Simulation summary

Formula; Case; Theory; Remark; Total electron impact ionisation cross-section at 8 eV [Å²]; Total electron impact ionisation cross-section at 10 eV [Å²]; Total electron impact ionisation cross-section at 12 eV [Å²]; Total electron impact ionisation cross-section at 15 eV [Å²]; Total electron impact ionisation cross-section at 20 eV [Å²]; Total electron impact ionisation cross-section at 30 eV [Å²]
gaseous BMe(OiPr); name: isopropoxo(methyl)boron; binary-encounter-Bethe (BEB) theory on G0W0 levels//ωB97X-D3(BJ); not checked against measurements; 0.0811; 0.366; 0.644; 1.86; 5.27; 10.3
gaseous Fe(C6H6)(C4H6); name: (benzene)(butadiene)iron; binary-encounter-Bethe (BEB) theory on G0W0 levels//ωB97X-D3(BJ); not checked against measurements; 0.473; 1.52; 3.01; 6.19; 12.3; 21.3
gaseous Cu(CO)3; name: tricarbonylcopper; binary-encounter-Bethe (BEB) theory on G0W0 levels//ωB97X-D3(BJ); not checked against measurements; 0.437; 0.808; 1.23; 1.93; 3.89; 7.53
gaseous YCl2; name: yttrium dichloride; binary-encounter-Bethe (BEB) theory on G0W0 levels//ωB97X-D3(BJ); not checked against measurements; 0.331; 0.838; 1.36; 3.57; 6.54; 9.85